Mg2SnSiAs4 (I-4) was studied in r²SCAN and r²SCAN+rVV10, where its maximum Pockels coefficient r_max equals 3.86 pm/V, its max. electro-optic FOM (n³r) equals 107 pm/V and its maximum electro-optic figure of merit n³r/ε (ε along the field) equals 9.36 pm/V. AgBSe2 (I-42d, #122) was studied in DFT (r2SCAN), where its maximum Pockels coefficient r_max equals 2.85 pm/V, its max. electro-optic FOM (n³r) equals 64.2 pm/V and its maximum electro-optic figure of merit n³r/ε (ε along the field) equals 6.07 pm/V. half-Heusler ZrPdSn was studied in DFT (r2SCAN), where its maximum Pockels coefficient r_max equals 1.28 pm/V, its max. electro-optic FOM (n³r) equals 101 pm/V, its maximum electro-optic figure of merit n³r/ε (ε along the field) equals 4.51 pm/V and its refractive index n equals 4.281. Within DFT (r2SCAN), NaVO2F2 (P21) is found to have a maximum Pockels coefficient r_max of 63.8 pm/V, a max. electro-optic FOM (n³r) of 577 pm/V and a maximum electro-optic figure of merit n³r/ε (ε along the field) of 29.1 pm/V. Zr3O3N2 (Cmc21) was studied in DFT (r2SCAN), where its maximum Pockels coefficient r_max equals 4.49 pm/V, its max. electro-optic FOM (n³r) equals 52.1 pm/V and its maximum electro-optic figure of merit n³r/ε (ε along the field) equals 2.45 pm/V. Rb6HgSe4 (P63mc, #186) was studied in r²SCAN and r²SCAN+rVV10, where its maximum Pockels coefficient r_max equals 2.36 pm/V, its max. electro-optic FOM (n³r) equals 18.5 pm/V and its maximum electro-optic figure of merit n³r/ε (ε along the field) equals 2.36 pm/V. Within DFT (r2SCAN), Y2TeO6 (P212121, #19) is found to have a maximum Pockels coefficient r_max of 0.54 pm/V, a max. electro-optic FOM (n³r) of 3.87 pm/V and a maximum electro-optic figure of merit n³r/ε (ε along the field) of 0.32 pm/V. La2GeMoO8 (I-4, #82) was studied in DFT (r2SCAN), where its maximum Pockels coefficient r_max equals 4.03 pm/V, its max. electro-optic FOM (n³r) equals 35.6 pm/V and its maximum electro-optic figure of merit n³r/ε (ε along the field) equals 2.16 pm/V. C8H6CdClN3O3S (P21, #4) was studied in r²SCAN and r²SCAN+rVV10, where its maximum Pockels coefficient r_max equals 0.82 pm/V, its max. electro-optic FOM (n³r) equals 3.64 pm/V and its maximum electro-optic figure of merit n³r/ε (ε along the field) equals 0.87 pm/V. Within r²SCAN and r²SCAN+rVV10, CaCl2·6H2O (P321) is found to have a maximum Pockels coefficient r_max of 1.24 pm/V, a max. electro-optic FOM (n³r) of 4.74 pm/V and a maximum electro-optic figure of merit n³r/ε (ε along the field) of 0.86 pm/V. CaSiTeO6 (P312, #149) was studied in DFT (r2SCAN), where its maximum Pockels coefficient r_max equals 1.33 pm/V, its max. electro-optic FOM (n³r) equals 8.37 pm/V and its maximum electro-optic figure of merit n³r/ε (ε along the field) equals 0.85 pm/V. SrAl2O4 (P21) was studied in DFT (r2SCAN), where its maximum Pockels coefficient r_max equals 1.04 pm/V, its max. electro-optic FOM (n³r) equals 4.76 pm/V and its maximum electro-optic figure of merit n³r/ε (ε along the field) equals 0.55 pm/V.